trigonal HgPbF$_{6}$ (space group No. 147) was studied in SevenNet-0 (machine-learned potential), where its enthalpy of formation equals -1.64 eV atom⁻¹.
orthorhombic PtAu (space group No. 65) was studied in HSE (remark: doubtful: it includes the strain energy of another functional's geometry), where its enthalpy of formation equals 0.03 eV atom⁻¹.
Within rVV10, rhombohedral SbBS (space group No. 166) is found to have an enthalpy of formation of 0.42 eV atom⁻¹.
Within r²SCAN, monoclinic C$_{4}$H$_{7}$BrINS$_{2}$ (space group No. 9) is found to have an enthalpy of formation of -0.17 eV atom⁻¹.
Fe3Zn (space group I4/mmm) was studied in optPBE-vdW, where its enthalpy of formation equals 0.05 eV atom⁻¹.
Within revTPSS, tetragonal Rh$_{5}$AgP (space group No. 123) (remark: doubtful: it includes the strain energy of another functional's geometry) is found to have an enthalpy of formation of -0.07 eV atom⁻¹.
trigonal Sb$_{4}$TeSe$_{3}$Br$_{4}$ (space group No. 156) was studied in rVV10, where its enthalpy of formation equals -0.55 eV atom⁻¹.
monoclinic Cd$_{6}$S$_{3}$SeTe$_{2}$ (space group No. 8) was studied in PET-MAD-S 1.6 (machine-learned potential), where its enthalpy of formation equals -0.70 eV atom⁻¹.
tetragonal TaNi$_{6}$Si (space group No. 123) was studied in PET-OMat-S (machine-learned potential), where its enthalpy of formation equals -0.38 eV atom⁻¹.
tetragonal PtNi$_{2}$Si (space group No. 119) was studied in r²SCAN, where its enthalpy of formation equals -0.41 eV atom⁻¹.
orthorhombic Hf$_{2}$CdC (space group No. 63) was studied in GGA-PBEsol, where its enthalpy of formation equals -0.65 eV atom⁻¹.
tetragonal Mg$_{4}$ZrScFe$_{2}$Rh$_{8}$ (space group No. 139) was studied in r²SCAN (remark: doubtful: it includes the strain energy of another functional's geometry), where its enthalpy of formation equals -0.62 eV atom⁻¹.
Within r²SCAN+D3(BJ), monoclinic WTiSSe$_{3}$ (space group No. 12) is found to have an enthalpy of formation of -0.89 eV atom⁻¹.
TiCrNi6 (space group Pmm2) was studied in GGA-PBEsol, where its enthalpy of formation equals -0.24 eV atom⁻¹.
Within HSE, hexagonal Ti$_{6}$IrGa$_{2}$ (space group No. 189) is found to have an enthalpy of formation of -0.51 eV atom⁻¹.
Within GGA-PBEsol, Zn4HgO5 (space group I4/m) is found to have an enthalpy of formation of -1.09 eV atom⁻¹.
trigonal NbCr$_{3}$Al$_{2}$C$_{2}$ (space group No. 156) was studied in HSE, where its enthalpy of formation equals 0.13 eV atom⁻¹.
Within GGA-PBEsol, cubic VCrMnGe (space group No. 216) (remark: doubtful) is found to have an enthalpy of formation of -0.23 eV atom⁻¹.
tetragonal HfV$_{2}$N (space group No. 129) was studied in GGA-PBEsol, where its enthalpy of formation equals -0.95 eV atom⁻¹.
tetragonal FeCo$_{2}$Ir$_{2}$ZnGa$_{2}$ (space group No. 99) was studied in r²SCAN, where its enthalpy of formation equals -0.29 eV atom⁻¹.
Within r²SCAN, triclinic ordered BaCu$_{2}$SnSe$_{0.5}$S$_{2.5}$Te (space group No. 1) (remark: doubtful: it includes the strain energy of another functional's geometry) is found to have an enthalpy of formation of -0.81 eV atom⁻¹.
trigonal ordered Ga$_{0.75}$Al$_{0.25}$Se$_{0.625}$S$_{0.375}$ (space group No. 156) was studied in vdW-DF (remark: doubtful: it includes the strain energy of another functional's geometry), where its enthalpy of formation equals -0.71 eV atom⁻¹.
BaMgS2 (space group Pmmn) was studied in LDA, where its enthalpy of formation equals -2.06 eV atom⁻¹.
Within SevenNet-l3i5 (machine-learned potential), orthorhombic La$_{4}$RuZn$_{3}$ (space group No. 25) is found to have an enthalpy of formation of -0.32 eV atom⁻¹.